Computed values

1. Cr3Sn in Pm-3n: r²SCAN theoretical band gap 0.00 eV
2. half-Heusler HfIrAs in F-43m: r2SCAN0 theoretical band gap 1.10 eV
3. NiAs-type magnesium selenide, (11-20) slab, 11.5 Å film: HISS+SOC theoretical band gap 3.49 eV; vs experimental value: bulk MgSe (zincblende, F-43m): band gap = 4.0 eV
4. ScZr2Au6 in C2/m, (100) slab, 8.6 Å film: HSE12s theoretical band gap 0.00 eV
5. SrNi2Ga2 in P4/nmm, (100) slab, 6.3 Å film: HSE06 theoretical band gap 0.00 eV
6. ordered Hg0.2Zn0.8S0.2Te0.8 in R3m, (11-20) slab, 8.5 Å film: LDA theoretical band gap 1.56 eV
7. ordered Hf0.5Zr0.5AsS in Imm2, (100) slab, 5.3 Å film: HISS theoretical band gap 0.00 eV
8. LiH2N in C2/c: HISS theoretical band gap 4.86 eV
9. zirconium disulfide in R-3m, nanosheet, 3 layers: HISS theoretical band gap 2.25 eV; vs experimental value: bulk ZrS2 (P-3m1): band gap = 1.7 eV
10. PtAlO4 in Pmmm: r2SCAN+SOC theoretical band gap 0.00 eV
11. Ti2Au in I4/mmm, (001) surface, 5.6 Å film: HSE06 theoretical band gap 0.00 eV
12. ordered Ga0.5Al0.5P0.75As0.25 in P3m1, (11-20) slab, 9.7 Å film: HSE06 theoretical band gap 2.28 eV
13. Ti2Ge, (10-10) film, about 12 Å thick, with Ni for the outermost Ti: HSE06 theoretical band gap 0.00 eV
14. TaNb2Mo5 in I4/mmm, (100) slab, 4.5 Å film: HSE06 theoretical band gap 0.00 eV
15. Zr2TaSe5Te in Cm, nanosheet, 2 layers: HSE06+D3(BJ) theoretical band gap 0.00 eV
16. Ti2Pt3S5Se5 in Cm, nanosheet, 1 layer: HSE06+D3(BJ) (remark: doubtful: the cells may differ in a second way, such as a distortion that only some of them made, so their differences needn't come from the stated change) theoretical band gap 1.34 eV
17. Mg3ZnN in Pm-3m: HSE12s theoretical band gap 0.00 eV
18. IrCoAl2 in P4/mmm: PBEsol theoretical band gap 0.00 eV
19. ordered Cd0.75Zn0.25S0.25Se0.75 in Amm2: HSE06 theoretical band gap 1.54 eV
20. WIr2Ga in P4/mmm, (110) surface, 8.0 Å film: HSE06 theoretical band gap 0.00 eV
21. Au2AgZn4 in R-3m: HSEsol theoretical band gap 0.00 eV
22. scheelite hafnium germanate: HSE06 theoretical band gap 6.23 eV
23. BaAu2GeTe4 in I222, (010) slab, 15.9 Å film: HSE06 theoretical band gap 1.14 eV
24. Ba3NiRu2Ir3Sb6 in F222: HSE06 theoretical band gap 0.00 eV